Computed values

Sr2HfPd3Sb4 (P-4m2)
functional: r2SCAN
plasma frequency ωp: 3.31 eV
rms band velocity at the Fermi level: 4.51 ×10⁵ m/s
ρλ: 27.8 ×10⁻¹⁶ Ω m²
smallest principal plasma frequency: 0.93 eV
largest intraband plasma frequency: 4.00 eV
ρλ along the most favorable axis: 20.0 ×10⁻¹⁶ Ω m²

orthorhombic bismuth telluride (Bi3Te) (Pmm2)
functional: r²SCAN+rVV10
plasma frequency ωp: 7.44 eV
rms band velocity at the Fermi level: 10.3 ×10⁵ m/s
ρλ: 9.91 ×10⁻¹⁶ Ω m²
smallest principal plasma frequency: 6.92 eV
largest intraband plasma frequency: 8.16 eV
ρλ along the most favorable axis: 8.68 ×10⁻¹⁶ Ω m²

ScHf2ZrAs4 (P2/m)
functional: r2SCAN
plasma frequency ωp: 4.99 eV
rms band velocity at the Fermi level: 6.77 ×10⁵ m/s
ρλ: 14.2 ×10⁻¹⁶ Ω m²
smallest principal plasma frequency: 4.80 eV
largest intraband plasma frequency: 5.11 eV
ρλ along the most favorable axis: 13.7 ×10⁻¹⁶ Ω m²

orthorhombic tantalum nickel phosphide (Ta2NiP) (Amm2)
functional: r2SCAN
plasma frequency ωp: 3.66 eV
rms band velocity at the Fermi level: 4.29 ×10⁵ m/s
ρλ: 16.6 ×10⁻¹⁶ Ω m²
smallest principal plasma frequency: 3.17 eV
largest intraband plasma frequency: 4.20 eV
ρλ along the most favorable axis: 12.9 ×10⁻¹⁶ Ω m²